When Al2SrTe4 (space group I422) is calculated with rev-vdW-DF2, the lowest Γ-point phonon frequency excluding acoustic modes (imaginary reported as negative) is 32.96 cm⁻¹.